DFT results

Sc6Ag5Sn, (001) film, approximately 7 Å thick, {110} in cubic notation | WC | work function 3.1 eV
CeCoSb2(101) slab (P4/nmm, no. 129), 7.8-Å-thick slab | DFT (LDA) | work function 4.4 eV